- Cu2O(111), starting from the clean surface, with 0.8 O per nm² each exchanged for 2 Cl, removal of one surface atom as CuCl(g), surface area of 1.24 nm² per cell: rev-vdW-DF2//r2SCAN+rVV10 (remark: not checked against measurements; a rebuilt layer, which a real surface needn't reach; an upper bound; its electronic state is in doubt) removal energy (at the easiest site found, with any ligands taken from the surface) 3.06 eV